Computed values

crystal & space group & system & method & remark & result \\
\hline
zirconium titanium nitride ZrTiN & No. 12 & - & HSE06 & - & density of electronic states g(E) within roughly 0.4 eV on either side of the Fermi level 0.493 states/eV per atom \\
Mo-Fe-Ir compound MoFeIr$_6$ & No. 123 & - & MS1 & not the ground state & density of electronic states g(E) within roughly 0.4 eV on either side of the Fermi level 0.734 states/eV per atom; spin polarisation in the vicinity of the Fermi level 15.15 %; largest on-site spin moment 3.221 Bohr magnetons \\
TiNbTa$_4$Ni$_2$Al$_{16}$ & No. 42 & - & r2SCAN & - & density of electronic states g(E) within roughly 0.4 eV on either side of the Fermi level 0.445 states/eV per atom; excess enthalpy over a mechanical mixture of Fmmm TiTa$_2$NiAl$_8$ and Fmmm NbTa$_2$NiAl$_8$ 0.880 meV atom⁻¹ \\
Zr-Co-Pt compound ZrCoPt$_2$ & No. 139 & - & PBEsol & - & density of electronic states g(E) within roughly 0.4 eV on either side of the Fermi level 0.749 states/eV per atom; spin polarisation in the vicinity of the Fermi level -51.04 %; largest on-site spin moment 1.407 Bohr magnetons \\
Nb-Mo-Co compound NbMoCo$_4$ & No. 166 & neutral Co$_{Nb}$ defect, 36-atom supercell & PBEsol & - & density of electronic states g(E) within roughly 0.4 eV on either side of the Fermi level 1.534 states/eV per atom; spin polarisation in the vicinity of the Fermi level -15.37 %; total magnetic moment per cell 12.69 Bohr magnetons; largest on-site spin moment 1.112 Bohr magnetons \\
Y3PdAl5 & P31m & neutral Al vacancy (6-fold site), 27-atom cell & HSE06 & - & density of electronic states g(E) within roughly 0.4 eV on either side of the Fermi level 0.316 states/eV per atom \\
magnesium platinum antimonide Mg$_2$Pt$_5$Sb & No. 55 & neutral Mg$_{Sb}$ defect, 32-atom supercell & PBEsol & - & density of electronic states g(E) within roughly 0.4 eV on either side of the Fermi level 0.275 states/eV per atom \\
Cu$_2$SiSe$_4$ & No. 121 & - & HISS & - & density of electronic states g(E) within roughly 0.4 eV on either side of the Fermi level 0.585 states/eV per atom \\
GaAl$_3$N$_2$As$_2$ & No. 6 & neutral v$_{N}$ defect (next to 4 Al), 32-atom supercell & HSE06 & - & density of electronic states g(E) within roughly 0.4 eV on either side of the Fermi level 0.091 states/eV per atom \\
W-Ru-Pt compound W$_3$Ru$_3$Pt$_2$ & No. 47 & - & HSE12 & - & density of electronic states g(E) within roughly 0.4 eV on either side of the Fermi level 0.386 states/eV per atom \\
Pt3Cu5 & R-3m & neutral Pt vacancy, 32-atom cell & SOGGA & - & density of electronic states g(E) within roughly 0.4 eV on either side of the Fermi level 0.556 states/eV per atom \\
Y-Rh-Pt compound YRhPt & No. 74 & neutral Pt$_{Y}$ defect, 36-atom supercell & r2SCAN & - & density of electronic states g(E) within roughly 0.4 eV on either side of the Fermi level 0.680 states/eV per atom \\